DFT results

Au_2 supported on the 0.5 ML (2×1) phase of O chemisorbed in the threefold hollows of Mo(110) (most stable of the structures adsorbed flat) was studied in r2SCAN+rVV10, where its shortest Au-Au distance within the cluster equals 2.82 Å, its shortest distance to a surface Mo atom equals 2.73 Å, its net Bader charge on the cluster equals -0.62 e, its net Hirshfeld spin moment on the cluster equals 0.0 μB and its adhesion energy against the free cluster frozen in this shape (positive if bound) equals 4.86 eV.
Within r2SCAN+rVV10, Au_4/TiO2(110) (rutile, clean surface) (energetically preferred 3D or upright adsorption geometry) (remark: depends on the slab's thickness) is found to have a shortest Au-Au distance within the cluster of 2.50 Å, a shortest distance to a surface O atom of 2.06 Å, a net Bader charge on the cluster of 0.09 e, a net Hirshfeld spin moment on the cluster of 0.0 μB and an adhesion energy against the free cluster frozen in this shape (positive if bound) of 2.79 eV.
Within r2SCAN+rVV10, Au_2/β-Si3N4(10-10) with surface NH2 and NH densities of 4.5 and 4.5 nm⁻², respectively (most stable of the structures adsorbed flat) (remark: may include a change of the surface itself) is found to have a shortest Au-Au distance within the cluster of 2.54 Å, a shortest distance to a surface N atom of 2.25 Å, a net Bader charge on the cluster of -0.29 e, a net Hirshfeld spin moment on the cluster of 0.0 μB and an adhesion energy against the free cluster frozen in this shape (positive if bound) of 2.92 eV.